According to r2SCAN+rVV10, a free-standing HfO2 slab (parent phase: polar orthorhombic Pca21, orientation: (011), cation layers: 8) (polar axis c, with 4 H2O taken up on each face and 1 × (H⁺ taken off on the positive face and H⁺ added on the negative face) per 37 Å² cell) (remark: not checked against measurements; some molecules are loosely bound and turn easily; sensitive to the arrangement of H) has a vacuum level (VL) offset of the +P face with respect to the −P face of 1.57 eV.

According to LDA on r2SCAN+rVV10 geometries, a free-standing Hf0.5Zr0.5O2 slab (parent phase: polar orthorhombic Pca21, orientation: (011), cation layers: 8) (polar axis c, Hf and Zr in alternate planes, at -3% biaxial strain, with 1 × (OH⁻ added on the positive face and H⁺ added on the negative face) per 35 Å² cell) (remark: not checked against measurements; sensitive to the arrangement of H) has a vacuum level (VL) offset of the +P face with respect to the −P face of 0.69 eV.

At the LDA on r2SCAN+rVV10 geometries level, a free-standing (001) film of 6 cation layers cut from polar orthorhombic (Pca21) ZrO2 (polar axis c, at +1.5% biaxial strain, with 1 × (OH⁻ added on the positive face and H⁺ added on the negative face) per 27 Å² cell) (remark: not checked against measurements; sensitive to the arrangement of H) shows a vacuum level (VL) offset of the +P face with respect to the −P face of 0.23 eV.

According to r2SCAN+rVV10, a free-standing (0001) film of 3 cation layers cut from wurtzite (P63mc) GaN (2×2 cell, with 3 × (F⁻ added on the positive face and H⁺ added on the negative face) per 35 Å² cell) (remark: not checked against measurements; sensitive to the arrangement of H) has a vacuum level (VL) offset of the +P face with respect to the −P face of 3.12 eV.